Calculated properties

When carbon-site tungsten in 3C-SiC (space group F-43m, No. 216) is calculated with DD-RSH-CAM, the 300 K emission peak width (FWHM) for capture of a VBM hole by the +1 charge state is 0.39 eV. We ran HSE06 on an interstitial nickel atom in zinc blende GaSb (space group F-43m, No. 216) (remark: an unsure finite-size correction; a lower state may be missing; this method missed its lab check on levels) and found that its luminescence band width at 300 K for capture of an electron by the defect with charge +1 is 0.20 eV. We ran HSE06 on an interstitial titanium atom in trigonal LiNbO3 (remark: a lower state may be missing; the guest may have taken a host atom's site; this method missed its lab check on levels) and found that its 300 K emission peak width (FWHM) for capture of a VBM hole by the +3 charge state is 0.74 eV. We ran DD-RSH-CAM on an interstitial tungsten atom in cubic InP (space group F-43m, No. 216) (remark: a lower state may be missing; this method missed its lab check on levels) and found that its 300 K emission peak width (FWHM) for capture of a VBM hole by the +1 charge state is 0.38 eV. We ran DD-RSH-CAM on tungsten-site calcium in 2H-WS2 and found that its 300 K emission peak width (FWHM) for capture of a VBM hole by the -2 charge state is 0.18 eV. When titanium-site calcium in anatase TiO2 (space group I41/amd, No. 141) is calculated with DD-RSH-CAM, the luminescence band width at 300 K for capture of an electron by the defect with charge -1 is 0.82 eV. We ran DD-RSH-CAM on Ru on Al's site in YAG (Y3Al5O12) (space group Ia-3d) (on the 16a site with 6 O neighbours at a mean 1.92 Å) and found that its luminescence band width at 300 K for capture of an electron by the defect with charge +1 is 0.74 eV. When germanium-site antimony in cristobalite-like GeSe2 (space group I-42d, No. 122) is calculated with DD-RSH-CAM (remark: a charge may not be stable; this method missed its lab check on levels), the luminescence band width at 300 K for capture of an electron by the defect with charge +1 is 0.44 eV. When Si on F's site in CaF2 (space group Fm-3m) is calculated with DD-RSH-CAM, the 300 K emission peak width (FWHM) for capture of a VBM hole by the +2 charge state is 1.03 eV. When gallium-site tantalum in cubic GaP is calculated with DD-RSH-CAM, the luminescence band width at 300 K for capture of an electron by the defect with charge +1 is 0.21 eV. When interstitial Mg in monoclinic ZrO2 (space group P21/c) is calculated with DD-RSH-CAM (remark: a lower state may be missing; a charge may not be stable; this method missed its lab check on levels), the 300 K emission peak width (FWHM) for capture of a VBM hole by the +1 charge state is 0.67 eV. When an interstitial molybdenum atom in beta-Ga2O3 (space group C2/m, No. 12) is calculated with DD-RSH-CAM (remark: a lower state may be missing; this method missed its lab check on levels), the luminescence band width at 300 K for capture of an electron by the defect with charge +5 is 0.72 eV. We ran HSE06 on zinc-site hafnium in zinc blende ZnTe and found that its luminescence band width at 300 K for capture of an electron by the defect with charge +2 is 0.22 eV. When oxygen-site phosphorus in α-quartz SiO2 is calculated with DD-RSH-CAM (remark: this method missed its lab check on levels), the 300 K emission peak width (FWHM) for capture of a VBM hole by the -1 charge state is 0.76 eV. When As on O's site in ZrSiO4 (space group I41/amd) is calculated with HSE06 (remark: not checked against measurements), the 300 K emission peak width (FWHM) for capture of a VBM hole by the -1 charge state is 0.64 eV. We ran HSE06 on interstitial Cr in MgO (space group Fm-3m) (remark: a lower state may be missing; the guest may have taken a host atom's site; this method missed its lab check on levels) and found that its luminescence band width at 300 K for capture of an electron by the defect with charge +3 is 0.93 eV. When Be on In's site in InAl7N8 (space group Cm) (an ordered alloy) is calculated with HSE06 (remark: not checked against measurements), the luminescence band width at 300 K for capture of an electron by the defect with charge 0 is 0.70 eV. We ran HSE06 on magnesium-site zirconium in rutile MgF2 and found that its 300 K emission peak width (FWHM) for capture of a VBM hole by the +1 charge state is 0.84 eV. We ran DD-RSH-CAM on nitrogen-site arsenic in GaAl7N8 (space group Cm, No. 8) (ordered alloy structure, 2a position with a local environment of 3 Al and 1 Ga, site–neighbour distances averaging 1.91 Å) and found that its luminescence band width at 300 K for capture of an electron by the defect with charge +1 is 0.54 eV. We ran HSE06 on silicon-site indium in Si2ON2 (space group Cmc21, No. 36) (remark: a lower state may be missing; not checked against measurements) and found that its luminescence band width at 300 K for capture of an electron by the defect with charge 0 is 0.77 eV. We ran HSE06 on aluminum-site iron in zinc blende AlAs (space group F-43m, No. 216) (remark: this method missed its lab check on levels) and found that its luminescence band width at 300 K for capture of an electron by the defect with charge 0 is 0.21 eV. We ran HSE06 on an interstitial ruthenium atom in tetragonal PbTiO3 (space group P4mm, No. 99) (remark: a lower state may be missing; this method missed its lab check on levels) and found that its 300 K emission peak width (FWHM) for capture of a VBM hole by the 0 charge state is 0.41 eV. When aluminum-site sodium in CuAu-I GaAlAs2 (alloy with an ordered atomic arrangement) is calculated with HSE06 (remark: may be too deep), the luminescence band width at 300 K for capture of an electron by the defect with charge -1 is 0.28 eV. When germanium-site indium in alpha-quartz GeO2 is calculated with DD-RSH-CAM (remark: this method missed its lab check on levels), the luminescence band width at 300 K for capture of an electron by the defect with charge 0 is 0.83 eV.